{"formula": "Fe in place of Ti at the 180° domain wall on (110) in tetragonal PbTiO3", "case": "with a and b clamped to SrTiO3, charge -1, defect at (0.5, 0.5, 0.5) of the non-polar parent's cell, one defect per 91 Å² of wall", "xc": "HSE06 on r2SCAN+rVV10 geometries", "remark": "not checked against measurements; may not be converged with the cell's length", "pristine-wall migration barrier for the same area of wall [eV]": 0.432}
{"formula": "Ge replacing Ga at the 180° (21-30) DW in wurtzite-phase GaN", "case": "IDB* inversion domain boundary, kinks every 2½ unit cells, wall step by motion of these kinks, defect charge +1, 1 defect per 87 Å² of wall", "xc": "HSE06 on r2SCAN+rVV10 geometries", "remark": "not checked against measurements", "pristine-wall migration barrier for the same area of wall [eV]": 1.137}
{"formula": "Sc replacing Zn at the 180° (21-30) DW in wurtzite-phase ZnO", "case": "IDB* inversion domain boundary, kinks every 2½ unit cells, wall step by motion of these kinks, defect charge +1, 1 defect per 89 Å² of wall", "xc": "PBEsol on r2SCAN+rVV10 geometries", "remark": "not checked against measurements", "pristine-wall migration barrier for the same area of wall [eV]": 0.482}
{"formula": "Cd replacing Al at the 180° (11-20) DW in wurtzite-phase AlN", "case": "armchair IDB, q = -1, 1 defect per 107 Å² of wall, rigid planar wall motion", "xc": "r2SCAN+rVV10", "remark": "not checked against measurements", "pristine-wall migration barrier for the same area of wall [eV]": 2.042}
{"formula": "Al_Zr + V_O complex at the (010)-plane 180° domain wall in Pca2₁ orthorhombic ZrO2", "case": "wall: locally Pbca with tetragonal pattern reversed and polar layers in register, charge: +1, defect positions: (0, 0, 0) and (-0.25, -0.25, -0.25) in nonpolar parent cell, site: O (CN 3), wall area per complex: 54 Å², wall motion: O crosses cation plane", "xc": "LDA on r2SCAN+rVV10 geometries", "remark": "not checked against measurements", "pristine-wall migration barrier for the same area of wall [eV]": 0.690}
{"formula": "Si_Hf at the 180° domain wall on (010) in polar orthorhombic HfO2 (space group Pca2_1)", "case": "tetragonal pattern preserved, polar layers aligned, ε = +1% biaxial ⊥ polar axis, q = 0, site (0, 0, 0) in the non-polar parent cell, 53 Å² of wall per defect, O kept within its cation tetrahedron during wall motion", "xc": "r2SCAN on r2SCAN+rVV10 geometries", "remark": "not checked against measurements", "pristine-wall migration barrier for the same area of wall [eV]": 0.330}